Computed values

BiInTi4N2(11-20) surface in P-6m2, 8.0-Å-thick slab
functional: GGA-PBEsol
density of states within about 0.2 eV of the Fermi energy: 0.701 states/eV per atom

SnMn(10-11) surface in P6/mmm, 4.2-Å-thick slab
functional: HSE
remark: doubtful
density of states within about 0.2 eV of the Fermi energy: 0.409 states/eV per atom
electron spin polarization in an energy window around EF: 4.38 %